formula, symmetry, theory, theoretical energy gap [eV]
L12 PtAu3, Pm-3m, HSE12, 0.00
Ga4TeSeS2, Cm, LDA, 0.78